Calculated properties

[DFT-HSE06] ordered Ge0.125Si0.875 (P-43m), +1.2% strain applied along the [111] axis: calculated smallest direct gap = 0.953 eV
[DFT-PBEsol] MgSc2In (Fm-3m): electron-phonon coupling constant λ = 0.159, electrons' mean free path at 300 K = 7.522 nm
[DFT-HSE06] SrCdBiF (P4/nmm), -2% strain applied along the [110] axis: lowest optical phonon at the zone centre (negative if imaginary) = 47.55 cm⁻¹
[DFT-HSE06] Cu2CdSiSSe3 (Cm): highest zone-centre vibration of the computed cell = 477.9 cm⁻¹
[SevenNet-l3i5 (machine-learned potential)] HfNb2Ni6Ga3 (Immm): highest zone-centre vibration of the computed cell = 217.3 cm⁻¹
[rVV10] NbTaSnSe6 (P3m1): lowest optical phonon at the zone centre (negative if imaginary) = 19.86 cm⁻¹
[DFT-HSE06] BeCd3S2Se2 (R3m): calculated smallest direct gap = 1.828 eV
[DFT-HSE06] SrAu2GeSn (Imm2): density of states within about 0.2 eV of the Fermi level = 0.234 states/eV per atom